Calculated properties

Crystal; Space group; Functional; E_form [eV/atom]; observed
Cu3AsSe4; P-43m, cubic; PBEsol; -0.1; Cu3AsSe4 (I-42m): formation enthalpy -157.2 kJ/mol (298 K, EMF)
Ca2Mg3Al; R-3m; PET-OMAD-S (machine-learned potential); -0.1; -